First-principles data

We ran r²SCAN on Gd3TaO7 (gadolinium tantalum oxide) [Cmcm] and found that its energy above hull is 14 meV/atom, its cohesive energy is 7.25 eV/atom, its density is 8.53 g/cm³ and its formation energy with spin-orbit coupling is -3.616 eV/atom.

When Ho2CuGe6 (holmium copper germanide) [Amm2] is calculated with r²SCAN, the density is 8.00 g/cm³.

We ran r2SCAN+U+rVV10 on AgCuNpCl6 (silver copper neptunium chloride) [P-31c] and found that its field gradient Vzz (Cl) is -6.77 ×10²¹ V/m², its field gradient's asymmetry (Cl) is 0.75, its quadrupole coupling size (Cl) is 13.4 MHz and its highest NQR line (Cl) is 7.28 MHz.

We ran r²SCAN on intermetallic Zr2Rh3Pt3 [Pmmm] and found that its absorption of a small sphere in water (400 to 700 nm) is 7.4 μm²/μm³ and its absorption of a small sphere in water (700 to 1350 nm) is 4.8 μm²/μm³.